First-principles data

When InAgS2 (I-42d) is measured, the band gap is 1.9 eV (chalcopyrite, 298 K, low-temperature form). According to HISS, chalcopyrite InAgS2 (I-42d) has a computed electronic band gap at the HISS level of 1.94 eV and a computed HISS minimum direct gap minus fundamental gap of 0.00 eV.